DFT results

| compound | space group | method | remark | heat of formation [eV atom⁻¹] |
|---|---|---|---|---|
| Rh₂CoNiAl₄ | P4/mmm | LDA | doubtful: it includes the strain energy of another functional's geometry | -0.9 |
| CaOsF₆ | R-3m | HSE06 | - | -2.6 |